Computed values

According to HISS, H interstitial near the amorphous Al<sub>2</sub>O<sub>3</sub>/amorphous InGaZnO<sub>4</sub> interface (1.7 Å inside a-InGaZnO<sub>4</sub> from interface 2, coordinated by 1 O (q = +1) or 1 In (q = -1)) (remark: one site in one model; shallow levels aren't counted) has a most stable charge state over the full E<sub>F</sub> range of the a-InGaZnO<sub>4</sub> bandgap of 1 e.
At the hybrid DFT (HSE06) level, V_O + 2 H near the amorphous SiO<sub>2</sub>/amorphous InGaZnO<sub>4</sub> interface, model 2 (within non-crystalline InGaZnO<sub>4</sub>, 6.6 Å from interface no. 1) (remark: one site in one model; shallow levels aren't counted; the passivant doesn't stay bonded at the defect; includes a wider rearrangement of the stack) shows a most stable charge state over the full E<sub>F</sub> range of the a-InGaZnO<sub>4</sub> bandgap of 4 e.